r2SCAN+rVV10 gives wurtzite GaN with 8.33% B on the cation sublattice ((0001) film, in-plane biaxial strain -2%, a single quasi-random Ga44B4N48 configuration) (remark: not checked against measurements) an a-axis lattice constant of 3.063 Å and a unit-cell edge c of 5.144 Å.
r2SCAN gives the Ca-Pd compound Ca3Pd2 (space group R-3, No. 148) an a-axis length of the hexagonal cell of 8.919 Å and a c-axis length of the hexagonal unit cell of 16.890 Å.